Computed values

Formula	System	Functional	Remark	log10(ν / s⁻¹) of the reaction out of the adsorbed state at 250 °C	log10(k/s⁻¹) from the adsorbed state at 250 °C
amorphous HfO2 with 6.7 OH per nm²	reaction Hf(NMe2)4 → HfC8H24N4(H)* (in which the surface's O-H bond parts, with what it took from the surface in brackets; Hf(NMe2)4 = tetrakis(dimethylamido)hafnium) at a full inhibitor layer of pivalic acid (bound by tBuCOOH + OH* → C5H9O2* + H2O; 3.3 per nm²), less one molecule per cell,, 1.19 nm² cell, gas at 10 Pa	transition-state theory on r2SCAN+rVV10	not checked against measurements; an unconfirmed saddle; one patch of a glass that a learned potential made; with estimated vibrations	9.9	2.9